Calculated properties

palladium aluminum protactinium oxide (PdAlPaO6) (P312, No. 149) / DFT-r2SCAN / CBM effective mass 4.40 mₑ